First-principles data

M-yttrium orthoniobate | HSEsol (remark: without LO-TO splitting) | maximum zone-center phonon frequency (no LO-TO splitting): 839 cm^-1 [measured: highest zone-centre phonon = 815 cm⁻¹ (M fergusonite (monoclinic), powder, Raman-active modes only, Raman spectroscopy)]
CsLuSnS4 (space group P-1) | HSEsol (remark: without LO-TO splitting) | maximum zone-center phonon frequency (no LO-TO splitting): 312 cm^-1
B2MoO6 (space group C2) | HSE06 (remark: without LO-TO splitting) | maximum zone-center phonon frequency (no LO-TO splitting): 1394 cm^-1
AsIn3S4Zn (space group P1) | r²SCAN+rVV10 (remark: without LO-TO splitting) | maximum zone-center phonon frequency (no LO-TO splitting): 325 cm^-1
BaMg2Ga2N4 (space group Cm) | HSE06 (remark: without LO-TO splitting) | maximum zone-center phonon frequency (no LO-TO splitting): 702 cm^-1
AlCa2GaO5 (space group Ima2) | r2SCAN (remark: without LO-TO splitting) | maximum zone-center phonon frequency (no LO-TO splitting): 770 cm^-1
AcBe2LaO5 (space group Cc) | r2SCAN (remark: without LO-TO splitting) | maximum zone-center phonon frequency (no LO-TO splitting): 857 cm^-1
hafnium titanate (space group I4_1/amd) | r2SCAN (remark: without LO-TO splitting) | maximum zone-center phonon frequency (no LO-TO splitting): 928 cm^-1
Al3H2NaO6 (space group R-3m) | r2SCAN (remark: without LO-TO splitting) | maximum zone-center phonon frequency (no LO-TO splitting): 1965 cm^-1
BeF4Mg (space group Cmcm) | r²SCAN+rVV10 (remark: without LO-TO splitting) | maximum zone-center phonon frequency (no LO-TO splitting): 962 cm^-1
MoO4Ta (space group I4_1md) | r²SCAN+U (remark: without LO-TO splitting) | maximum zone-center phonon frequency (no LO-TO splitting): 825 cm^-1
Ba2O5W (space group Cmc2_1) | r2SCAN (remark: without LO-TO splitting) | maximum zone-center phonon frequency (no LO-TO splitting): 923 cm^-1